Computed values

Sr₂Zr₂Sb₂OF₂ (I4/mmm), (100) surface plane, 6.5 Å film / SevenNet-0 (machine-learned potential) / surface energy: 0.70 J/m²
InGa₆As₄Sb₃ (P1), neutral arsenic vacancy defect (Vac_As) (site 4 of 4), 28-atom cell, from the pure elements / PET-OMat-S+D3(BJ) (machine-learned potential) / defect formation energy: 2.28 eV
Sc₂Mo₂Cr₇Co (Pm), far pair / DFT (LDA) (remark: doubtful: it includes the strain energy of another functional's geometry) / interaction energy of the pair (negative for attraction): -0.143 eV
NaAuC₂ (P4/mmm), (110) surface plane, 5.3 Å film / DFT (LDA) / surface energy: 0.25 J/m²